Task: estimate the HSE06 hybrid DFT result for rhombohedral Ba6Re2N6O (#148) (biaxially strained by -1.6% in the (0001) plane).
Answer: DOS near EF (about ±0.4 eV) 0.356 states/eV per atom and highest spin magnetic moment among all atomic sites 0.096 μ_B